Fe₂Co₃Ni₃ (P4̄m2, No. 115) by SevenNet-0 (machine-learned potential) -> K_0 164 GPa